compound; case; method; remark; formation energy at the most stable site (charge +1) [eV]; formation energy at the most stable site (charge -1, counting only the hydride at -1) [eV]; formation energy at the most stable site (charge -1, as a hydroxyl beside two trapped electrons) [eV]
interstitial hydrogen in amorphous InGaZnO4 quenched at 3 K/ps; model 6 (168 atoms/cell), Fermi level at E_C, reservoir ½H2; HSE06 (relaxed in HSE06); "a learned potential made the glass; not checked against measurements"; -1.18; 0.81; 0.12